Computed values

When CoGa2 (space group #63) is calculated with PET-OMat-S (machine-learned potential), the frequency of the lowest Γ-point optical mode (negative values denote imaginary frequencies) is 69.21 cm^-1.

When MgTaRh2 (space group P4/mmm) is calculated with PBEsol+SOC, the frequency of the lowest Γ-point optical mode (negative values denote imaginary frequencies) is 108.2 cm^-1.

We ran MACE-MPA-0 (machine-learned potential) on CoCuAl5 (space group R3m) and found that its frequency of the lowest Γ-point optical mode (negative values denote imaginary frequencies) is 52.34 cm^-1.

We ran r2SCAN on Mn3Co2 (space group #15) and found that its frequency of the lowest Γ-point optical mode (negative values denote imaginary frequencies) is 124.1 cm^-1.

When V4W3 (space group #139) is calculated with PBEsol, the frequency of the lowest Γ-point optical mode (negative values denote imaginary frequencies) is 54.88 cm^-1.

When Mg5PdCu4 (space group #123) is calculated with PET-OMat-S (machine-learned potential), the frequency of the lowest Γ-point optical mode (negative values denote imaginary frequencies) is 65.29 cm^-1.

When BeZnS2 (space group #31) is calculated with PBEsol, the frequency of the lowest Γ-point optical mode (negative values denote imaginary frequencies) is 83.64 cm^-1, the ε∞ (isotropic average) is 5.751 and the zero-frequency electronic refractive index (directional average) is 2.398.

When Y2HfN3 (space group #164) is calculated with PBEsol, the frequency of the lowest Γ-point optical mode (negative values denote imaginary frequencies) is 109.1 cm^-1.